{"formula": "tetragonal Fe4MnNi3Pt2", "sg": "P4mm", "xc": "PET-OMat-S (machine-learned potential)", "elastic tensor component C44 [GPa]": 109.0, "Poisson's ratio (Voigt–Reuss–Hill average)": 0.076}